First-principles data

[r2SCAN+rVV10//rev-vdW-DF2] reaction NbI₂* + H* → NbI* + HI* on Si-terminated NbSi₂(101̄2) (remark: this method puts whole depositions too far uphill; the surface itself rearranges): ΔE of reaction with adsorbates at infinite separation = 1.97 eV
[optB88-vdW//rev-vdW-DF2] surface step CHC* + O* → C2* + OH* on the (111) face of molybdenum (remark: not checked against measurements): ΔE of reaction with adsorbates at infinite separation = 0.28 eV
[rev-vdW-DF2//r2SCAN+rVV10] amorphous SiO₂ film surface with an areal OH density of 4.1/nm², reaction [C4H9O3P]H* + Mo(NtBu)2(NMe2)2 → [C4H9O3P]Mo(NtBu)2(NMe2)* + HNMe2 (Mo(NtBu)2(NMe2)2 = bis(tert-butylimido)bis(dimethylamido)molybdenum) at a full inhibitor layer of butylphosphonic acid (bound by BuPO3H2 + OH* → PC4H10O3* + H2O; 3.4 per nm²), less one molecule per cell,, 1.45 nm² cell (remark: not checked against measurements; a chelated product may be lower; one patch of a glass that a learned potential made; the slab has a lower form): reaction energy to the adsorbed products, relative to the separated reactants = -1.60 eV, overall reaction energy, separated reactants to separated products = -0.38 eV
[rev-vdW-DF2] reaction Ti(CH3CH(CH3)O)4* → Ti(CH3CH(CH3)O)3(CH3C(CH3)O)* + H* on Si-terminated C54-TiSi2(111) (remark: this method puts whole depositions too far uphill): ΔE of reaction with adsorbates at infinite separation = 0.57 eV
[ωB97M-V//r2SCAN+rVV10] Si(110), with one H on each top Si atom, reaction Si-H* + SiCl4 → Si-SiCl3* + HCl, 1.25 nm² cell (remark: not checked against measurements): reaction energy to the adsorbed products, relative to the separated reactants = 0.50 eV, overall reaction energy, separated reactants to separated products = 0.73 eV, ΔE_des (gaseous product) = 0.22 eV
[r2SCAN+rVV10] amorphous Ta₂O₅ film surface with an areal OH density of 4.7/nm², reaction HfCp2Cl2 → Hf(C5H5)2Cl* + Cl* (HfCp2Cl2 = dichlorobis(cyclopentadienyl)hafnium), 1.27 nm² cell (remark: not checked against measurements; one patch of a glass that a learned potential made; the slab has a lower form): reaction energy to the adsorbed products, relative to the separated reactants = -1.37 eV
[optB88-vdW//rev-vdW-DF2] reaction CoO(tmeda)* → Co(tmeda)* + O* on Co(0001), tmeda: tetramethylethylenediamine (remark: this method puts whole depositions too far uphill): ΔE of reaction with adsorbates at infinite separation = -0.06 eV
[rev-vdW-DF2] reaction Ir(MeCp)(chd)* + O* → Ir(cyclo[CH2CHCHCHCHCH])(MeCp)* + OH* on Ir(211), chd: 1,3-cyclohexadiene (remark: this method puts whole depositions too far uphill; a pose with a barely broken bond is lower): ΔE of reaction with adsorbates at infinite separation = -0.95 eV